Simulation summary

am-InGaZnO4, Zn atom (bonded to 4 O; 2.71 Å from the defect) at interstitial H (charge +1; as a hydroxyl; nearest metals In at 2.6 Å, Ga at 2.7 Å, Zn at 2.7 Å, Zn at 2.8 Å and Ga at 3.0 Å) by LAK on r2SCAN geometries (remark: such values missed their lab check; a learned potential made the glass) → ⁶⁷Zn quadrupole coupling constant (C_Q) 27.6 MHz